We ran PBEsol on a neutral Ge-on-Si antisite (next to 2 Ge and 2 Sn) in SnGe4Si [P1] (24-atom cell, from the pure elements) and found that its formation energy is -0.1 eV.

When neutral Sc_Sn (site 1 of 3) in trigonal ScRu₃Sn₂ [P-3m1, No. 164] (supercell of 36 atoms) is calculated with HSE06, the density of states within about 0.4 eV of the Fermi level is 0.313 states/eV per atom.

When Ge_Bi in tetragonal La₃Sn₄Bi [I4/mcm, No. 140] (site fraction 1/4) is calculated with r2SCAN, the lattice constant a is 8.761 Å, the lattice constant c is 12.54 Å, the mean distance from the doped site to its 6 nearest neighbours is 3.098 Å and the change in volume per atom is -1.382 %.

When neutral V_Tl in monoclinic NiTl₂PbO₆ [C2, No. 5] (30-atom supercell, referenced to the pure elements) is calculated with SOGGA11 (remark: doubtful: it includes the strain energy of another functional's geometry), the formation energy is 2.6 eV.

When an isolated sheet of trigonal SbSe₂ [P-3m1, No. 164] (3-layer-thick film) is calculated with rVV10, the cleavage energy is 0.5 J/m².

When neutral V_Ba in tetragonal BaZn₃Ga₄ [P4/mmm, No. 123] (supercell of 32 atoms) is calculated with r2SCAN, the mean outward shift of the defect site's first shell of neighbours is -0.053 Å and the largest shift of a host atom is 0.138 Å.

We ran HSE06 on Ag3TeS3 [P21/m] and found that its theoretical band gap is 0.0 eV.

When triclinic Sc₄Hf₃Zr₃Co₄ [P-1, No. 2] is calculated with WC (remark: doubtful: it includes the strain energy of another functional's geometry), the formation energy is -0.2 eV per atom.

When neutral Si_Pt (12-fold site) in hexagonal SrPt₃Si₂ [P6₃/mmc, No. 194] (36-atom supercell, referenced to the pure elements) is calculated with r2SCAN+rVV10 (remark: doubtful: it includes the strain energy of another functional's geometry), the formation energy is 1.3 eV.

When a neutral Zn-on-Na antisite in NaZnP [P63/mmc] (24-atom cell, from the pure elements) is calculated with HSE06 (remark: doubtful: it includes the strain energy of another functional's geometry), the formation energy is 2.3 eV.

When rhombohedral Au₆In₅Bi [R32, No. 155] is calculated with PET-OMat-S (machine-learned potential), the volume is 24 Å³ per atom.

We ran r2SCAN on neutral Sn_Sb (site 2 of 2) in tetragonal Sc₈SnSb₅ [I-4, No. 82] (supercell of 28 atoms) and found that its mean outward shift of the defect site's first shell of neighbours is 0.001 Å and its largest shift of a host atom is 0.011 Å.